We ran r2SCAN+rVV10 on PdSnSe<sub>3</sub> [C2/m] (300 K) and found that its lattice thermal conductivity is 5.3 W/(m K), its isotopically pure lattice thermal conductivity is 5.6 W/(m K), its lattice thermal conductivity in 100 nm grains is 3.9 W/(m K), its lattice thermal diffusivity is 3.6 mm²/s, its isochoric heat capacity is 1.49 MJ/(m³ K) and its heat capacity weighted anharmonic linewidth percent of frequency is 0.98.